Simulation summary

La₃CuSnSe₇ (No. 173), biaxially strained by -2.4% in the (0001) plane | DFT-PBEsol | volume: 25.0 Å³ per atom